Calculated properties

DFT (PBEsol) run on tribarium silicate (Ba3SiO5) [I4/mcm, no. 140] finished: average high-frequency dielectric constant = 3.895, directionally averaged long-wavelength refractive index = 1.974, double refraction (ne − no) = -0.015